Formula	Symmetry	Case	Method	Remark	Result
Zr4TiN5	#12	(31-2) facet	DFT (r2SCAN)	on (31−2), next to Zr	barrier to splitting gaseous H2 in r2SCAN 0.37 eV; barrier to splitting adsorbed H2 in r2SCAN 0.51 eV; transition-state energy for splitting H2 in r2SCAN 0.37 eV; energy of H2's fragments side by side in r2SCAN -0.35 eV
Y5Ge4	#64	(100) facet	the study of a molecule's splitting in DFT (r2SCAN, on a path from the gas that only a learned potential relaxed)	on (100)	barrier to splitting gaseous H2 in r2SCAN 0 eV
ZrGa2Al2C4	P-3m1	(0001) surface	DFT (r2SCAN)	on the Ga side of (0001), next to C and Ga	barrier to splitting gaseous H2 in r2SCAN 1.159 eV; energy of H2's fragments side by side in r2SCAN 0.34 eV; transition-state energy for splitting H2 in r2SCAN 1.16 eV
D022 TiAl3	I4/mmm	(112) surface	DFT (r2SCAN)	on (112), with the saddle 0.30 eV below the gas	barrier to splitting gaseous H2 in r2SCAN 0 eV
GdAlO3 perovskite	#62	(010) facet	the study of a molecule's splitting in DFT (r2SCAN, on a path from the gas that only a learned potential relaxed)	on (010)	barrier to splitting gaseous H2 in r2SCAN 0 eV
CuIn3Sb2Te2	#115	(114) facet	DFT (r2SCAN)	on (114), next to In and Te	barrier to splitting gaseous H2 in r2SCAN 1.193 eV; transition-state energy for splitting H2 in r2SCAN 1.19 eV; energy of H2's fragments side by side in r2SCAN 0.70 eV
Sr5Cd3	I4/mcm	(001) surface	DFT (r2SCAN)	on the Sr side of (001), next to Sr	barrier to splitting gaseous H2 in r2SCAN 0.131 eV
LaCoGeN	#129	(001) facet	DFT (r2SCAN)	on the LaN side of (001), with the saddle 0.04 eV below the gas	barrier to splitting gaseous H2 in r2SCAN 0 eV
CuHgAuSnTe3S	#8	(001) facet	DFT (r2SCAN)	on the first side of (001), next to Au	barrier to splitting gaseous H2 in r2SCAN 0.897 eV; energy of H2's fragments side by side in r2SCAN 0.67 eV; transition-state energy for splitting H2 in r2SCAN 0.90 eV
Mg5Tc2	I4/mmm	(001) surface	DFT (r2SCAN)	on the first side of (001), nearest to Mg	barrier to splitting gaseous H2 in r2SCAN 0.78 eV; transition-state energy for splitting H2 in r2SCAN 0.78 eV
Ti6PtAu	#200	(100) facet	DFT (r2SCAN)	on the Ti2Au side of (100), with the saddle 0.36 eV below the gas	barrier to splitting gaseous H2 in r2SCAN 0 eV
CuGeAsSe	R3m	(11-20) surface	DFT (r2SCAN)	on (11−20), next to As and Ge	barrier to splitting gaseous H2 in r2SCAN 0.626 eV; transition-state energy for splitting H2 in r2SCAN 0.63 eV; energy of H2's fragments side by side in r2SCAN -0.70 eV
BaPdGe	#198	(111) facet	the study of a molecule's splitting in DFT (r2SCAN, on a path from the gas that only a learned potential relaxed)	on the first side of (111)	barrier to splitting gaseous H2 in r2SCAN 0 eV
Ca3Ni7B2	R-3m	(0001) surface	the study of a molecule's splitting in DFT (r2SCAN, on a path from the gas that only a learned potential relaxed)	on (0001)	barrier to splitting gaseous H2 in r2SCAN 0 eV
ScPtGe	#62	(101) facet	DFT (r2SCAN)	on (101), next to Pt and Sc	barrier to splitting gaseous H2 in r2SCAN 0.13 eV; barrier to splitting adsorbed H2 in r2SCAN 0.40 eV; transition-state energy for splitting H2 in r2SCAN 0.13 eV; energy of H2's fragments side by side in r2SCAN -1.01 eV
PrMg3Ni	#65	(010) facet	the study of a molecule's splitting in DFT (r2SCAN, on a path from the gas that only a learned potential relaxed)	on (010)	barrier to splitting gaseous H2 in r2SCAN 0 eV